| compound | space group | method | maximum shear piezoelectric coefficient [pC/N] | highest piezoelectric coupling k² for thickness-shear vibration [%] |
|---|---|---|---|---|
| Cs3Pb2F7 | Cmc21 | r2SCAN | 64.9 | 23.1 |
| KNa(IO3)2 | Pc | r2SCAN | 69.4 | 28.4 |